Computed values

r2SCAN predicts that BaSrZrTiO6 (space group F-43m) (remark: doubtful: the cell and its end members may not have kept one structure) has an excess enthalpy over a mechanical mixture of Fm-3m Ba2ZrTiO6 and Fm-3m Sr2ZrTiO6 of 4.921 meV/atom.